BaCuSnO4 (space group #107), at p = 5 GPa | PBE+D3(BJ) (remark: doubtful) | DOS within ~0.2 eV of EF: 0.137 states/eV per atom
SnPb3C2Ge2 (space group #156) | optB88-vdW | DOS within ~0.2 eV of EF: 0.361 states/eV per atom